NaGaO2 in Pna21, (010) surface, 3.6 Å film by HSE03 => computed E_g 3.51 eV
hexagonal CaC6 in #194, zirconium substitutional on calcium, site fraction 1/8 by hybrid DFT (HSE06) (remark: doubtful) => substitution energy 0.97 eV
KNO2 in P21/c, (001) surface, 6.7 Å film by DFT-PBEsol => EA 2.54 eV
CdZn7Se2Te6 in Pmm2, neutral Se vacancy (site 2 of 2), 32-atom cell, from the pure elements by hybrid DFT (HSE06) (remark: doubtful: it includes the strain energy of another functional's geometry) => formation energy E_f 3.46 eV
trigonal Hf2TiSe3Te3 in #156, neutral vacant tellurium site (site 1 of 3), 36-atom supercell by HSE06+D3(BJ) => D(E) averaged from about 0.4 eV below to about 0.4 eV above E_F 0.219 states/eV per atom
tetragonal YZn2Ga2(100) surface in #139, 6.1 Å thick layer by DFT-PBEsol => computed E_g 0.00 eV
SrNiF4 in Cmc21, (010) surface, 14.3 Å film by DFT (LDA) (remark: not the ground state) => highest spin magnetic moment among all atomic sites 1.670 μ_B
rhombohedral CrSb3S8 in #166, neutral vacant sulfur site (next to 3 Sb), 24-atom supercell by rVV10 => D(E) averaged from about 0.4 eV below to about 0.4 eV above E_F 0.338 states/eV per atom, spin polarisation of the electronic states near the Fermi level 17.83 %, net μ_spin per cell 2.605 μ_B, highest spin magnetic moment among all atomic sites 2.102 μ_B
hexagonal MoSeTe in #186, neutral vacant tellurium site, 24-atom supercell by rSCAN => computed largest gap near E_F 0.246 eV, computed HOMO-LUMO gap 0.246 eV
orthorhombic Ba2Ag4InSn3 in #21, germanium substitutional on tin (5-fold site), site fraction 1/9 by DFT (r2SCAN) => substitution energy 0.23 eV
CaCrP2O7 in P-1, neutral Ca-on-Cr antisite, 44-atom cell by DFT-PBEsol (remark: not the ground state) => net μ_spin per cell 12 μ_B, highest spin magnetic moment among all atomic sites 3.187 μ_B
Ag3CuAl2, (110) film, about 9 Å thick (on the ordered crystal's own axes), with Au for the outermost Ag by BEEF-vdW (remark: doubtful) => D(E) averaged from about 0.2 eV below to about 0.2 eV above E_F 0.303 states/eV per atom
trigonal TiB2 in #164, zirconium substitutional on titanium, site fraction 1/18 by HISS => D(E) averaged from about 0.4 eV below to about 0.4 eV above E_F 0.101 states/eV per atom
orthorhombic Sb4SiSe4S4 in #44 by PBEsol+D3 (remark: doubtful) => average electron effective mass 0.25 m0
zincblende ZnPo by hybrid DFT (HSE06) => computed E_g 0.42 eV
trigonal HfTa2NbN4 in #156 by DFT (r2SCAN) => average volume per atom 10.8 Å3/atom